Simulation summary

Mn<sub>2</sub>Pt<sub>5</sub>Zn, (100) surface slab, about 8 Å thick ({110} on the underlying cubic axes), with Cr for the outermost Mn
functional: BEEF-vdW
work function: 4.88 eV

rhombohedral SrAu<sub>6</sub>Ge(10-10) surface (R-3m), 9.9 Å film
functional: HISS
work function: 4.30 eV